Task: estimate the DFT (PBEsol) result for ScYO2S [P4mm, no. 99].
Answer: calculated band-gap energy 3.09 eV

Q: What does SCAN give for VInSe2 [P-6m2, no. 187] (+0.75% shear, axes [0001] and [1-100])?
A: The density of states within about 0.2 eV of the Fermi energy is 0.560 states/eV per atom and the Fermi-surface average of v_F is 3.584 10⁵ m/s.

Q: What does LAK give for TaMo2TiSi4 [Pmm2, no. 25] ([010] axis strained uniaxially by +3%)?
A: The calculated band-gap energy is 0.00 eV.

Task: estimate the GFN1-xTB (tight binding) result for Ga2Al2SbAs3 [Pmm2, no. 25] (+1.5% (001) biaxial strain) (remark: without LO-TO splitting).
Answer: top zone-centre optical mode 346 1/cm

Task: estimate the WC result for barium hexafluoroplumbate [R-3m, no. 166].
Answer: ΔH_f -2.72 eV per atom

Q: What does DFT (r2SCAN) give for In2RhLa [Cmcm, no. 63] (remark: without LO-TO splitting)?
A: The top zone-centre optical mode is 156 1/cm.

Q: What does DFT-LDA give for Ga2In2PAs3 [R3m, no. 160] (+3% (10-10) biaxial strain) (remark: without LO-TO splitting)?
A: The top zone-centre optical mode is 310 1/cm.

Q: What does DFT (PBEsol) give for Sn2Zn4Cd3Mg3 [I4/mmm, no. 139]?
A: The atomic volume is 19.5 Å³ per atom.

Q: What does DFT (PBEsol) give for Ni4Pt2CoFe [C222, no. 21]?
A: The atomic volume is 11.8 Å³ per atom.

Q: What does hybrid DFT (HSE06) give for LiAl2 [Fm-3m]?
A: The ΔH_f is 0.21 eV per atom.

Task: estimate the MS0 result for Ti3Si3Mo2Ru4 [I4/mmm, no. 139].
Answer: density of states within about 0.4 eV of the Fermi energy 0.512 states/eV per atom and energy of mixing ΔE_mix (reference states: Ti3MoRu2 and Si3MoRu2, both in space group P4/mmm) -150.8 meV/atom

Q: What does hybrid DFT (HSE06) give for GaAl2Zr [I4/mmm, no. 139] (remark: doubtful: it includes the strain energy of another functional's geometry)?
A: The ΔH_f is -0.56 eV per atom.

Task: estimate the PBEsol+D3(BJ) result for Al2GaP2As [P3m1, no. 156] ([11-20] axis strained uniaxially by +1%).
Answer: atomic volume 20.9 Å³ per atom

Task: estimate the DFT (r2SCAN) result for ZnBeGe2N4 [I-4, no. 82] (under 1.5 GPa pressure).
Answer: lowest q = 0 optical phonon frequency ν_opt (minus sign if imaginary) 203.4 1/cm, average high-frequency dielectric constant 5.270, directionally averaged long-wavelength refractive index 2.296 and refractive index difference n_e − n_o 0.029

Q: What does optPBE-vdW give for Mg2SrH6 [P-31m, no. 162] (-0.75% (11-20) biaxial strain)?
A: The atomic volume is 13.0 Å³ per atom.

Q: What does SevenNet-l3i5+D3(BJ) (machine-learned potential) give for nitrogen dioxide [P-1, no. 2] (under 2 GPa pressure)?
A: The lowest q = 0 optical phonon frequency ν_opt (minus sign if imaginary) is 107.7 1/cm.